DFT results

Q: What does MS2 give for a neutral Al vacancy (next to 8 Al and 4 Ti) in Ti4Nb3Al9 (P4/mmm) (32-atom cell) (remark: doubtful: the average over energy may be far from the value at the Fermi level itself, and can even change the other way)?
A: The density of states within about 0.4 eV of the Fermi energy is 0.617 states/eV per atom.

Task: estimate the r2SCAN+rVV10 result for a neutral missing chlorine atom (v_Cl) (5-fold site) in Suzuki phase MnNa6Cl8 (30 atoms per supercell).
Answer: net spin magnetic moment per cell 9 Bohr magnetons and highest spin magnetic moment among all atomic sites 4.461 Bohr magnetons